RPBE//r²SCAN+rVV10 predicts that the etch step *InF2 + HF(g) → *InF2-F + H (on 1 O) (HF splitting its H-F bond) on fluorinated bixbyite In2O3(111), with 3.4 bridging F per nm² (1.78 nm² cell) (remark: not checked against measurements) has an E_ads of the reactant (negative if bound) of -0.55 eV and a ΔE_rxn from isolated reactants to product of -0.44 eV.

r²SCAN+rVV10 predicts that the reaction PH3(g) + H* → PH2* + H2(g) (exchange with a surface group; the two bonds swap partners) at a surface Si atom on H/Si(001)-(2×1) with ε∥ = −1.5% (in-plane supercell area 2.29 nm²) (remark: not checked against measurements) has a reactant adsorption energy (negative if bound) of -0.18 eV, a reaction energy ΔE, separated reactants → separated products of -0.27 eV, an E(adsorbed products) − E(separated reactants), before desorption of -0.30 eV and an energy cost of desorbing the gaseous product from the surface of 0.03 eV.

RPBE//r²SCAN+rVV10 gives the ligand transfer F* + Si(CH3)4 → CH3* + SiF(CH3)3, which hands CH3 to a top Si atom (originally bonded to 3 N and 1 F) on F/NH-terminated β-Si3N4(0001) (6.0 F/nm², 6.0 NH/nm²) (1.50 nm² slab cell) (remark: not checked against measurements) a reactant adsorption energy before reaction (negative means binding) of 0.27 eV, an overall reaction energy, separated reactants to separated products of 0.20 eV, an energy of the adsorbed products relative to the separated reactants, before desorption of 0.44 eV and a desorption energy of the gaseous reaction product of -0.25 eV.

ωB97M-V//r²SCAN+rVV10 gives the reaction SiCl2(g) + H* → SiHCl2* (insertion in a surface bond) at a surface Ge atom next to Ge on H-passivated Si(001)-(2×1) (in-plane supercell area 2.36 nm²) (remark: not checked against measurements) a reactant adsorption energy (negative if bound) of -0.50 eV and an energy of reaction, from isolated reactants to product of -1.99 eV.

r²SCAN+rVV10 gives the reaction Ru(dmbd)(CO)3 → Ru(dmbd)(CO)2* + CO (neutral ligand's displacement; dmbd = 2,3-dimethylbutadiene) on hydroxylated α-Al2O3(0001) surface (15.3 bridging OH nm⁻²) (in-plane supercell area 1.37 nm²) (remark: not checked against measurements) a reactant adsorption energy (negative if bound) of -0.64 eV, a reaction energy ΔE, separated reactants → separated products of 0.60 eV, a reaction energy from separated reactants to separated products, best site found of 0.49 eV, an E(adsorbed products) − E(separated reactants), before desorption of 0.36 eV and an energy cost of desorbing the gaseous product from the surface of 0.24 eV.

rev-vdW-DF2//r²SCAN+rVV10 gives the etch step (*O)3Si(CH3) + HF(g) → (*O)2SiF(CH3) + *OH (HF breaking the Si-O back bond) on α-cristobalite SiO2(101) with 4.9 single silanols per nm² (1.63 nm² cell) (remark: not checked against measurements) an E_ads of the reactant (negative if bound) of -0.58 eV, a ΔE_rxn from isolated reactants to product of 0.58 eV and a ΔE_rxn (separated reactants → product, best site found) of -0.37 eV.

HSE06-D3(BJ)//r²SCAN+rVV10 with a ωB97M-V cluster correction predicts that the reaction Ge2H6(g) → Ge2H5* + H* (dissociative adsorption) at the two atoms of one dimer (bare Ge and bare Ge) on Ge(001)-(2×1):H surface, apart from the reacting sites (in-plane supercell area 2.56 nm²) (remark: not checked against measurements) has a reactant adsorption energy (negative if bound) of -0.67 eV and an energy of reaction, from isolated reactants to product of -2.17 eV.

rev-vdW-DF2//r²SCAN+rVV10 predicts that the reaction C2H2(g) → C2H2* (addition to dangling bonds; one C atom bonds to each site) at an atom of a step's edge and a top atom bonded to it (bare C and bare Si) on otherwise H-covered 4H-SiC(0001) with bilayer steps (2.62 nm² cell) (remark: not checked against measurements) has a reactant adsorption energy (negative if bound) of -0.54 eV and an energy of reaction, from isolated reactants to product of -2.86 eV.

ωB97M-V//r²SCAN+rVV10 predicts that the etch step *HfF3 + HF(g) → *HfF3-F + H (on 1 OH) (HF splitting its H-F bond; once the site has reacted with 3 HF) on HfO2(001) (monoclinic phase, bare surface) (1.06 nm² slab cell) (remark: not checked against measurements; the surface is metastable, as it has a lower form) has a reactant adsorption energy before reaction (negative means binding) of -0.59 eV and a reaction energy referenced to the separated reactants of -1.30 eV.

ωB97M-V//r²SCAN+rVV10 gives the etch step *Ga + *OH + HI(g) → *Ga-I + H2O(g) (HI turning OH into H2O, with its I going to Ga) on amorphous InGaZnO4 with 6.9 OH per nm² (1.16 nm² cell) (remark: not checked against measurements; one patch of a glass that a learned potential made; the surface is metastable, as it has a lower form) a reactant adsorption energy before reaction (negative means binding) of -0.44 eV, an overall reaction energy, separated reactants to separated products of -1.01 eV, an energy of the adsorbed products relative to the separated reactants, before desorption of -1.66 eV and a desorption energy of the gaseous reaction product of 0.65 eV.

RPBE//r²SCAN+rVV10 gives the etch step HCl(g) → Cl (on 1 Ti) + H (on 1 O) (HCl splitting its H-Cl bond, starting over Ti and O) on fluorinated anatase TiO2(001), with 4.7 terminal F per nm² (1.28 nm² cell) (remark: not checked against measurements) a reactant adsorption energy before reaction (negative means binding) of 0.40 eV and a reaction energy referenced to the separated reactants of 0.25 eV.